Simulation summary

CO2 (P42/mnm, #136) by r²SCAN+D4 → ΔE_f -1.40 eV atom⁻¹